Computed values

Task: estimate the DD-PBE0 on HSE06 geometries result for F on O's site next to La on Hf's site in HfZrO4 (Pc) (polar orthorhombic phase, Hf and Zr in alternate (001) planes, charge -1, spin 1/2, on the O site with 1 Hf and 2 Zr at a mean 2.11 Å, about C1 symmetry, nucleus: Zr with 6 O at 2.10 to 2.40 Å and 1 F at 2.16 Å, with the most spin) (remark: hardly checked against measurements for such a metal; much of the isotropic part may be the PAW potential's error; the isotropic part is numerically unsure by about 3 MHz; the orbital term is left out, and may be large; the isotropic part lacks core polarization).
Answer: a_iso(⁹¹Zr) 68.3 MHz

Task: estimate the HSE06 result for a Mn dopant on a Zr site in baddeleyite (O2Zr) (charge 0, spin 3/2, about C1 symmetry, nucleus: Zr with 7 O at 2.04 to 2.26 Å, 3.12 Å from the atom with the most spin) (remark: hardly checked against measurements for such a metal; the isotropic part is numerically unsure by about 3 MHz; the isotropic part lacks core polarization).
Answer: a_iso(⁹¹Zr) -5.66 MHz